{"compound": "MgNbPt2", "space_group": "P4/mmm, no. 123", "method": "r²SCAN", "modulus of rigidity [GPa]": 97, "elastic modulus [GPa]": 245}
{"compound": "Ba3Sr2Ta4O15", "space_group": "P-3m1, no. 164", "method": "r²SCAN", "modulus of rigidity [GPa]": 58, "elastic modulus [GPa]": 151}
{"compound": "CaGa4O7", "space_group": "C2/c, no. 15", "method": "r²SCAN", "modulus of rigidity [GPa]": 37, "elastic modulus [GPa]": 99}
{"compound": "ZrTa5C5", "space_group": "C2/m, no. 12", "method": "r²SCAN", "modulus of rigidity [GPa]": 179, "elastic modulus [GPa]": 445}
{"compound": "Nb3Si2", "space_group": "P4/mbm, no. 127", "method": "r²SCAN", "modulus of rigidity [GPa]": 121, "elastic modulus [GPa]": 303}
{"compound": "Y3SbTe2", "space_group": "C2/m", "method": "r2SCAN+rVV10", "modulus of rigidity [GPa]": 34, "elastic modulus [GPa]": 88}
{"compound": "In4GeSb4", "space_group": "I4/m, no. 87", "method": "r2SCAN+rVV10", "modulus of rigidity [GPa]": 5, "elastic modulus [GPa]": 15}
{"compound": "HfVF6", "space_group": "Fm-3m, no. 225", "method": "r²SCAN", "modulus of rigidity [GPa]": 36, "elastic modulus [GPa]": 94}